formula, case, functional, remark, m*_opt (holes) [m₀], Drude plasma frequency [eV]
BP (F-43m) at a substitutional Ge doping level of 6.7×10²⁰ cm⁻³ (P-site dopant fraction x = 1.56%), "neutral dopants arranged periodically, fixed undoped r2SCAN cell, without spin-orbit interaction", LAK on r2SCAN geometries, the same calculation in HSE06 missed its lab check, 0.429, 1.47